Computed values

[DFT (r2SCAN)] Tm2Ir2H3 [Im-3m] (remark: 4f moments left out): magnetic moment = 0.00 μB per atom
[r²SCAN+U] RbVF3 [P63/mmc]: magnetic moment = 0.00 μB per atom